Simulation summary

rev-vdW-DF2 run on hydroxylated (101) face of α-cristobalite SiO₂ with 4.9 OH nm⁻² present as single silanols, band of the bend of OH bonded to Si (mixed with the Si-O stretch of OH bonded to Si; the lower in wavenumber of 2 such; one mode per cell) at the reacting site after the step O-HfCl3* + H2O2 → O-HfCl2(OOH)* + HCl (earlier: HfCl4 binds at O-H and loses Cl as HCl), 1.6 nm² cell (remark: not checked against measurements; the product may have lower forms) finished: infrared intensity (per cell, field normal to the surface) = 55 km/mol